First-principles data

Q: What does harmonic transition-state theory on RPBE//rev-vdW-DF2 give for the reaction CHOH* → HCO* + H* on Si-terminated tetragonal MoSi2(112) (remark: the surface itself rearranges)?
A: The log₁₀ of the forward rate constant kf (s⁻¹) at 200 °C is 7.1, the log₁₀ of the forward rate constant kf (s⁻¹) at 300 °C is 8.2 and the log₁₀ of the forward rate constant kf (s⁻¹) at 400 °C is 9.0.

Q: What does harmonic transition-state theory on r²SCAN+rVV10//rev-vdW-DF2 give for the reaction CH2C(C)C(C)CH2O* → CH2C(C)C(C)CHO* + H* on Ru(0001) (remark: the same calculation in rev-vdW-DF2 missed its lab check on barriers)?
A: The log₁₀ of the forward rate constant kf (s⁻¹) at 200 °C is 5.0, the log₁₀ of the forward rate constant kf (s⁻¹) at 300 °C is 6.5, the log₁₀ of the forward rate constant kf (s⁻¹) at 400 °C is 7.5 and the log10 kb (s⁻¹ per site, unit coverages) at 300 °C is 1.9.

Task: estimate the harmonic transition-state theory on r²SCAN+rVV10//rev-vdW-DF2 result for cyclo[C(CHCH2)CHCHCHCHCH]* + O* → cyclo[C(CHCH)CHCHCHCHCH]* + OH* on Mo(321) (remark: the same calculation in rev-vdW-DF2 missed its lab check on barriers).
Answer: log10(kf/s⁻¹) at 200 °C, per site at unit coverages -1.3, log10(kf/s⁻¹) at 300 °C, per site at unit coverages 1.2, log10(kf/s⁻¹) at 400 °C, per site at unit coverages 3.0 and log10 kb (s⁻¹ per site, unit coverages) at 300 °C 5.0

Q: What does harmonic transition-state theory on optB88-vdW//rev-vdW-DF2 give for the reaction H2* → 2 H* on Al/Ni-terminated NiAl(110) precovered with 8.5 Cl per nm² (0.94 nm² of surface per periodic cell) (remark: the same calculation in rev-vdW-DF2 missed its lab check on clean surfaces' barriers)?
A: The log₁₀ of the forward rate constant kf (s⁻¹) at 200 °C is 1.4, the log₁₀ of the forward rate constant kf (s⁻¹) at 300 °C is 2.8, the log₁₀ of the forward rate constant kf (s⁻¹) at 400 °C is 3.8, the log10 kb (s⁻¹ per site, unit coverages) at 300 °C is 12.0 and the log₁₀ of the reaction probability per gas-surface collision at 300 °C, without blocking by the layer is -8.6.

Task: estimate the harmonic transition-state theory on r²SCAN+rVV10//rev-vdW-DF2 result for the O-transfer step from adsorbed PF2O to the Co(0001) surface, PF2O* → PF2* + O* (remark: the same calculation in rev-vdW-DF2 missed its lab check on barriers).
Answer: log₁₀ of the forward rate constant kf (s⁻¹) at 200 °C -0.4, log₁₀ of the forward rate constant kf (s⁻¹) at 300 °C 1.9, log₁₀ of the forward rate constant kf (s⁻¹) at 400 °C 3.5 and log10 kb (s⁻¹ per site, unit coverages) at 300 °C 5.4

Task: estimate the harmonic transition-state theory on r²SCAN+rVV10//rev-vdW-DF2 result for the elementary step NH2* + O* → NH* + OH* on Rh(111) (remark: the same calculation in rev-vdW-DF2 missed its lab check on barriers; the slab's lower magnetic state isn't used).
Answer: log10(kf/s⁻¹) at 200 °C, per site at unit coverages 0.5, log10(kf/s⁻¹) at 300 °C, per site at unit coverages 2.7, log10(kf/s⁻¹) at 400 °C, per site at unit coverages 4.3 and log10 kb (s⁻¹ per site, unit coverages) at 300 °C 1.6

Q: What does harmonic transition-state theory on optB88-vdW//rev-vdW-DF2 give for BH3(ads) → BH2(ads) + H(ads) on Ir(111) at a F precoverage of 7.8 nm⁻² (1.03 nm² of surface per periodic cell) (remark: the same calculation in rev-vdW-DF2 missed its lab check on clean surfaces' barriers; no saddle was found on the path)?
A: The log₁₀ of the forward rate constant kf (s⁻¹) at 200 °C is 10.6, the log₁₀ of the forward rate constant kf (s⁻¹) at 300 °C is 11.2, the log₁₀ of the forward rate constant kf (s⁻¹) at 400 °C is 11.6 and the log10 kb (s⁻¹ per site, unit coverages) at 300 °C is 12.1.

Q: What does harmonic transition-state theory on r²SCAN+rVV10//rev-vdW-DF2 give for TiHN* dissociation into TiH* and N* on the N/Ti-terminated TiN(100) surface (remark: the same calculation in rev-vdW-DF2 missed its lab check on barriers; the saddle has no imaginary mode on a rigid slab)?
A: The log₁₀ of the forward rate constant kf (s⁻¹) at 200 °C is -22.1, the log₁₀ of the forward rate constant kf (s⁻¹) at 300 °C is -16.0, the log₁₀ of the forward rate constant kf (s⁻¹) at 400 °C is -11.8 and the log10 kb (s⁻¹ per site, unit coverages) at 300 °C is 11.0.

Q: What does harmonic transition-state theory on optB88-vdW//rev-vdW-DF2 give for the reaction Mo(N(CH3)2)2(NH2)* → Mo(HN(CH3)2)(N(CH3)2)(NH)* on Mo/N-terminated β-Mo2N(001) (remark: the same calculation in rev-vdW-DF2 missed its lab check on barriers)?
A: The log₁₀ of the forward rate constant kf (s⁻¹) at 200 °C is 1.6, the log₁₀ of the forward rate constant kf (s⁻¹) at 300 °C is 3.6, the log₁₀ of the forward rate constant kf (s⁻¹) at 400 °C is 4.9 and the 300 °C reverse rate constant, log10(k/s⁻¹) is 6.5.

Q: What does harmonic transition-state theory on RPBE//rev-vdW-DF2 give for the reaction SiH2OC(CH3)(CHC(CH3)(O))* → acac* + SiH2* on Ni/Si-terminated NiSi(010) (axes b < a < c) (acac: acetylacetonate)?
A: The log₁₀ of the forward rate constant kf (s⁻¹) at 200 °C is 12.1, the log₁₀ of the forward rate constant kf (s⁻¹) at 300 °C is 12.2, the log₁₀ of the forward rate constant kf (s⁻¹) at 400 °C is 12.3 and the log10 kb (s⁻¹ per site, unit coverages) at 300 °C is 6.1.

Q: What does harmonic transition-state theory on rev-vdW-DF2 give for Br atom transfer from adsorbed SiBr2CH3 to the Si-terminated NbSi2(10-12) surface, leaving SiBrCH3* (remark: this method missed its lab check on barriers; no saddle, as the path falls straight to the products)?
A: The log₁₀ of the forward rate constant kf (s⁻¹) at 200 °C is 11.8, the log₁₀ of the forward rate constant kf (s⁻¹) at 300 °C is 11.9, the log₁₀ of the forward rate constant kf (s⁻¹) at 400 °C is 12.0 and the log10 kb (s⁻¹ per site, unit coverages) at 300 °C is 8.2.

Task: estimate the harmonic transition-state theory on optB88-vdW//rev-vdW-DF2 result for the reaction TiI4* + SiCl3* → TiI3* + SiCl3I* on Si-terminated C49-TiSi2(021) (axes a < c < b) (remark: the same calculation in rev-vdW-DF2 missed its lab check on barriers; the surface itself rearranges; close to its periodic image, so may depend on the cell's size; further bonds break past the saddle).
Answer: log10(kf/s⁻¹) at 200 °C, per site at unit coverages 2.3, log10(kf/s⁻¹) at 300 °C, per site at unit coverages 4.1 and log10(kf/s⁻¹) at 400 °C, per site at unit coverages 5.4

Task: estimate the harmonic transition-state theory on r²SCAN+rVV10//rev-vdW-DF2 result for the reaction HCO* → CH* + O* on Al/Co-terminated CoAl(110) (remark: the same calculation in rev-vdW-DF2 missed its lab check on barriers; the slab's lower magnetic state isn't used).
Answer: log₁₀ of the forward rate constant kf (s⁻¹) at 200 °C 7.8, log₁₀ of the forward rate constant kf (s⁻¹) at 300 °C 8.8, log₁₀ of the forward rate constant kf (s⁻¹) at 400 °C 9.4 and log10 kb (s⁻¹ per site, unit coverages) at 300 °C 1.2

Q: What does harmonic transition-state theory on RPBE//rev-vdW-DF2 give for the O-transfer step from adsorbed HCHO to the W(110) surface, HCHO* → CH2* + O*?
A: The log₁₀ of the forward rate constant kf (s⁻¹) at 200 °C is 10.2, the log₁₀ of the forward rate constant kf (s⁻¹) at 300 °C is 10.7, the log₁₀ of the forward rate constant kf (s⁻¹) at 400 °C is 11.1, the log10 kb (s⁻¹ per site, unit coverages) at 300 °C is -4.3 and the log10 of the reactive sticking probability at 300 °C is 0.0.

Q: What does harmonic transition-state theory on optB88-vdW//rev-vdW-DF2 give for the reaction Cu(hfac)2* → Cu(hfac)* + hfac* on Al-terminated θ-CuAl2(001) precovered with 15.9 Al per nm² (1.83 nm² cell, hfac: hexafluoroacetylacetonate) (remark: the same calculation in rev-vdW-DF2 missed its lab check on clean surfaces' barriers; it may split as it lands; may be too fast, as any rise to the separated fragments isn't counted)?
A: The log₁₀ of the forward rate constant kf (s⁻¹) at 200 °C is 11.5, the log₁₀ of the forward rate constant kf (s⁻¹) at 300 °C is 11.6 and the log₁₀ of the forward rate constant kf (s⁻¹) at 400 °C is 11.6.

Q: What does harmonic transition-state theory on optB88-vdW//rev-vdW-DF2 give for the decomposition of chemisorbed or physisorbed CH3NHCHCH to surface-bound CH3NCHCH and H on Co/Si-terminated CoSi(100) (remark: the same calculation in rev-vdW-DF2 missed its lab check on barriers)?
A: The log₁₀ of the forward rate constant kf (s⁻¹) at 200 °C is 5.6, the log₁₀ of the forward rate constant kf (s⁻¹) at 300 °C is 6.8, the log₁₀ of the forward rate constant kf (s⁻¹) at 400 °C is 7.7 and the log10 kb (s⁻¹ per site, unit coverages) at 300 °C is 6.2.

Q: What does harmonic transition-state theory on r²SCAN+rVV10//rev-vdW-DF2 give for the reaction CH3CHCH* → CH2CHCH* + H* on Hf/N-terminated HfN(100) (remark: the same calculation in rev-vdW-DF2 missed its lab check on barriers; the program warned about an electronic state)?
A: The log₁₀ of the forward rate constant kf (s⁻¹) at 200 °C is 1.8, the log₁₀ of the forward rate constant kf (s⁻¹) at 300 °C is 3.5, the log₁₀ of the forward rate constant kf (s⁻¹) at 400 °C is 4.7 and the log10 kb (s⁻¹ per site, unit coverages) at 300 °C is -0.9.